Crystal; Symmetry; Functional; Linear dichroism of the N K edge [Mb]; Depth of the N K edge's first peak under the conduction band by the Bethe-Salpeter equation [eV]
Al6C3N2; No. 166; BSE on r2SCAN; 1.97; -1.7
N3WY; No. 15; BSE on r2SCAN; 3.49; 0.8
CdH2IN; No. 51; BSE on r2SCAN; 6.53; 0.5
KTl(CN)4 (potassium tetracyanothallate(III)); No. 88; BSE on r2SCAN; 0.52; 4.5